Computed values

r2SCAN+SOC predicts that Cu2TlAlSe3S (P1) has an E_mix (ref. Cu₂TlAlSe₄ and Cu₂TlAlS₄, both I4̄) of 2.034 meV per atom.